## monoclinic Sc4SiTe3 [P2/c, #13], neutral antisite Sc on the Te sublattice (site 2 of 3), 32-atom cell, from the pure elements
PBEsol results
E_f: 4.4 eV

## tetragonal LiCuAl2Se4 (lithium copper aluminum selenide) [I-42m, #121], neutral Li-site vacancy, 32-atom cell, from the pure elements
vdW-DF2 results
remark: doubtful: it includes the strain energy of another functional's geometry
E_f: 2.2 eV